Simulation summary

DFT-PBEsol predicts that Ba2RuPdZn [Imm2] has a volume per atom of 24 A^3/atom.